4H-SiC in P6_3mc, molybdenum interstitial defect (Mo_i), 4H polytype, charge +2, spin 1, about Cs symmetry, nucleus: Si with 4 C at 1.76 to 2.04 Å and 1 Mo at 2.24 Å, 2.24 Å from the atom with the most spin, mean of 2 alike / DD-PBE0 on HSE06 geometries (remark: the ground state is unsure; the isotropic part lacks core polarization) / ²⁹Si Fermi contact term 12.9 MHz / axial component b of the ²⁹Si hyperfine tensor (A∥ = a + 2b) 1.10 MHz
diamond cubic Si in Fd-3m, bismuth–nitrogen defect pair (Bi_Si–N_i), charge +1, spin 1/2, about Cs symmetry, nucleus: Si with 3 Si at 2.34 Å and 1 Bi at 2.71 Å, 6.0 Å from the atom with the most spin / PBEsol on HSE06 geometries (remark: sensitive to the k-mesh; the isotropic part lacks core polarization) / ²⁹Si Fermi contact term -44.2 MHz / axial component b of the ²⁹Si hyperfine tensor (A∥ = a + 2b) -15.9 MHz
HfSiO4 in I41/amd, Mn on Hf's site, charge +2, spin 5/2, about Cs symmetry, nucleus: Si with 4 O at 1.60 to 1.66 Å, 2.64 Å from the atom with the most spin / HSE06 (remark: the isotropic part lacks core polarization) / ²⁹Si Fermi contact term -3.82 MHz / axial component b of the ²⁹Si hyperfine tensor (A∥ = a + 2b) -0.69 MHz
zinc-blende SiGe in F-43m, Ag on Si's site, an ordered alloy, charge 0, spin 1/2, about Cs symmetry, nucleus: Si with 4 Ge at 2.37 to 2.41 Å, 2.37 Å from the atom with the most spin, mean of 2 alike / r2SCAN on HSE06 geometries (remark: not the lowest state that a search found; not HSE06's ground state; may be spin-contaminated; sensitive to the k-mesh; rough, as it's sensitive to the k-mesh; the isotropic part lacks core polarization) / ²⁹Si Fermi contact term -10.9 MHz / axial component b of the ²⁹Si hyperfine tensor (A∥ = a + 2b) -3.97 MHz